Relaxed structures from a DFT study of the gas-phase protolysis W(NH2)Cl5 + NH3 → W(NH2)2Cl4 + HCl

They can include metastable forms and fragments. Learned potentials proposed many of the starting structures.

The reactants' complex (5 Cl, 5 H, 2 N and 1 W atoms, singlet), relaxed in ωB97X-D3(BJ):
13
pbc="F F F"
W -0.309 -0.339 0.056
Cl -1.726 1.278 -0.745
Cl 0.782 1.428 1.347
Cl -0.313 -1.252 -2.197
Cl 1.583 -1.588 0.403
Cl -1.849 -2.114 0.065
N -1.013 -0.437 1.844
H -0.713 0.195 2.573
H -1.703 -1.117 2.131
N 1.151 0.853 -1.232
H 2.089 0.746 -0.858
H 1.112 0.508 -2.188
H 0.907 1.838 -1.198
